Computed values

Q: What does r2SCAN give for Sr2SnO3F2 (P4/nmm) (remark: without LO-TO splitting)?
A: The highest zone-center phonon is 708 cm-1.

Q: What does r2SCAN+D3(BJ) give for CsTaOI3Br (P1) (remark: without LO-TO splitting)?
A: The highest zone-center phonon is 604 cm-1.

Q: What does r2SCAN+rVV10 give for NiC2N2SeS (Cm) (remark: without LO-TO splitting)?
A: The highest zone-center phonon is 2195 cm-1.

Q: What does HSE06 give for Cr6AlGe (Pm-3) (remark: without LO-TO splitting)?
A: The highest zone-center phonon is 439 cm-1.

Q: What does r2SCAN give for Ca2PbTe3 (P-3m1) (remark: without LO-TO splitting)?
A: The highest zone-center phonon is 215 cm-1.

Task: estimate the PET-OMat-S+D3(BJ) (machine-learned potential) result for BCl3 (P63/m) (at 4 GPa) (remark: without LO-TO splitting).
Answer: highest zone-center phonon 933 cm-1

Task: estimate the SevenNet-l3i5 (machine-learned potential) result for BaTa2O6 (C2/m) (remark: without LO-TO splitting).
Answer: highest zone-center phonon 825 cm-1

Task: estimate the r2SCAN result for Hf3Se (Cmcm) (remark: without LO-TO splitting).
Answer: highest zone-center phonon 208 cm-1

Q: What does BLYP give for Li2GeS3 (Imm2) (remark: without LO-TO splitting)?
A: The highest zone-center phonon is 392 cm-1.

Task: estimate the HSE06 result for ZrNb2N (P4/nmm) (remark: without LO-TO splitting).
Answer: highest zone-center phonon 556 cm-1

Task: estimate the PET-OMAD-S (machine-learned potential) result for BiGaF6 (R-3) (+1% biaxial strain in the (11-20) plane) (remark: without LO-TO splitting).
Answer: highest zone-center phonon 576 cm-1

Q: What does PBEsol give for SrGeF6 (Fm-3m) (-1.2% biaxial strain in the (111) plane) (remark: without LO-TO splitting)?
A: The highest zone-center phonon is 639 cm-1.